First-principles data

With RPBE on rescaled rev-vdW-DF2 geometries, we obtain for F diffusion toward the bulk at the Al-terminated RuAl(100) surface (weakest-bound atom of a 9.8 atoms/nm² F adlayer (7 per supercell), from its preferred adsorption site to its preferred subsurface site in the top 2.15 Å, others still adsorbed) (remark: not checked against measurements; the saddle leads to a state with another adatom moved) an energy barrier for the entire pathway, neglecting zero-point vibrational energy of 2.66 eV. Calculations on the gas-phase ion-pair formation e⁻ + LaCl2(NHtBu) → LaCl(NHtBu)⁺ + Cl⁻ + e⁻ with PBE0-D3(BJ)//ωB97X-D3(BJ) (remark: not checked against measurements) yield a thermochemical onset at 0 K of 6.82 eV.